DFT results

MgAl2O4 in the amorphous state, one Kr atom, at one cell's bottleneck, in a ring of 4 Al, 1 Mg and 5 O atoms, centred 1.98 Å from the nearest atom of the undisturbed glass, closest contact Kr to O 2.49 Å by PBE0-D3(BJ) on r²SCAN+rVV10 geometries (remark: not checked against measurements; a learned potential made the glass; bonds of the glass change; a lower path may be missing) => barrier to permeation (highest point of the easiest path through the glass, relative to the free gas) 6.68 eV, barrier to diffusion (highest point of the easiest path through the glass, relative to the lowest site) 4.16 eV
amorphous HfAl2O5, one N2 molecule, at one cell's bottleneck, in a ring of 3 Al, 1 Hf and 4 O atoms, centred 1.99 Å from the nearest atom of the undisturbed glass, closest contact N to O 2.11 Å by r²SCAN+rVV10 (remark: not checked against measurements; a learned potential made the glass; bonds of the glass change; for the intact gas, which may also react with the glass; the gas is partly an ion, which semilocal DFT favours; a lower path may be missing) => barrier to permeation (highest point of the easiest path through the glass, relative to the free gas) 4.63 eV, barrier to diffusion (highest point of the easiest path through the glass, relative to the lowest site) 3.89 eV, zero-point correction to the barrier to permeation 0.08 eV
ZrSiO4 in the amorphous state, one triplet O2 molecule, at one cell's bottleneck, in a ring of 1 Zr, 5 Si and 6 O atoms, centred 1.55 Å from the nearest atom of the undisturbed glass, closest contact O to Zr 2.33 Å by r²SCAN on r²SCAN+rVV10 geometries (remark: not checked against measurements; a learned potential made the glass; the search can miss sites where the gas takes an electron or reacts; a lower path may be missing) => barrier to permeation (highest point of the easiest path through the glass, relative to the free gas) 2.32 eV, barrier to diffusion (highest point of the easiest path through the glass, relative to the lowest site) 2.21 eV
amorphous LaAlO3, one He atom, at one cell's bottleneck, in a ring of 1 Al, 3 La and 4 O atoms, centred 1.21 Å from the nearest atom of the undisturbed glass, closest contact He to O 2.15 Å by rev-vdW-DF2 on r²SCAN+rVV10 geometries (remark: not checked against measurements; a learned potential made the glass; bonds of the glass change; the top is approximate, as no saddle converged) => barrier to permeation (highest point of the easiest path through the glass, relative to the free gas) 1.35 eV, barrier to diffusion (highest point of the easiest path through the glass, relative to the lowest site) 1.14 eV
Al3O3N in the amorphous state, one triplet O2 molecule, at one cell's bottleneck, centred 1.4 Å from the nearest atom of the undisturbed glass, closest contact O to Al 2.03 Å by r²SCAN on r²SCAN+rVV10 geometries (remark: not checked against measurements; a learned potential made the glass; bonds of the glass change; the search can miss sites where the gas takes an electron or reacts; for the intact gas, which may also react with the glass; the gas reacts beyond the saddle; the gas is partly an ion, which semilocal DFT favours; some of the gas's spin passes to the glass) => barrier to permeation (highest point of the easiest path through the glass, relative to the free gas) 4.50 eV
SnO2 in the amorphous state, one H2O molecule, at one cell's bottleneck, in a ring of 5 Sn and 5 O atoms, centred 0.96 Å from the nearest atom of the undisturbed glass, closest contact H to O 1.33 Å by r²SCAN on r²SCAN+rVV10 geometries (remark: not checked against measurements; a learned potential made the glass; bonds of the glass change; for the intact gas, which may also react with the glass; the barrier is only a lower bound for its path) => barrier to permeation (highest point of the easiest path through the glass, relative to the free gas) 2.80 eV, barrier to diffusion (highest point of the easiest path through the glass, relative to the lowest site) 3.22 eV